Calculated properties

We ran HSE06 on a complex of a boron-on-gallium substitution and a phosphorus-on-nitrogen substitution (BGa–PN) in gallium nitride (GaN) (charge +1, spin 1/2, about Cs symmetry, nucleus: Ga with 3 N at 1.92 to 1.93 Å and 1 P at 2.25 Å, 2.25 Å from the atom with the most spin, mean of 2 alike) (remark: this charge is never the stable one; the isotropic part lacks core polarization) and found that its gallium-69 hyperfine parameter along the principal axis of weakest coupling is -29.8 MHz, its ⁶⁹Ga A-tensor eigenvalue of intermediate magnitude is -41.7 MHz and its principal value of A(⁶⁹Ga) with the greatest magnitude is -43.2 MHz.